Simulation summary

Compound & Space group & Case & Method & V/N [Å3/atom] \\
\hline
TiTa & Cmmm & -1.6% uniaxial deformation along [100] & PET-OMAD-S (machine-learned potential) & 17.0 \\